First-principles data

rev-vdW-DF2 run on the reaction Al(CH3CH(CH2)CH3)Cl2* → AlCl2* + CH3CH(CH2)CH3* on Al-terminated Al3Ti(110) (remark: this method missed its lab check; the saddle has no imaginary mode on a rigid slab) finished: activation barrier from the adsorbed reactant = 0.45 eV, energy of the transition state relative to the gas-phase reactant = -1.46 eV
transition-state theory on ωB97M(2)//PBE0-D3(BJ) run on the gas-phase reaction Cd(NEtMe)2 → Cd(NHMe)(NEtMe) + C2H4 (remark: not checked against measurements; a lower saddle may have been missed) finished: log10 of the high-pressure rate constant in s⁻¹ (200 °C) = -14.9, log10 of the high-pressure rate constant in s⁻¹ (300 °C) = -9.9, log10 of the high-pressure rate constant in s⁻¹ (400 °C) = -6.4
r2SCAN with semicore states run on amorphous-phase InGaZnO₄, O atom (bonded to 1 In, 1 Ga and 1 Zn at 1.83 to 2.12 Å), defect-free quenched configuration #7 (remark: such values missed their lab check; a learned potential made the glass) finished: quadrupole coupling C_Q of ¹⁷O = 5.19 MHz
PBEsol run on perovskite SrHfO₃ with 2 substitutional Ta_Hf and 1 V_Sr in 8 formula units, most stable configuration found, fully relaxed, P1 symmetry, pseudocubic a ≤ b ≤ c (remark: not checked against measurements; includes local shifts around the defects) finished: mean polar displacement of Hf along a = 0.003 Å, mean polar displacement of Hf along b = 0.006 Å, mean polar displacement of Hf along c = 0.019 Å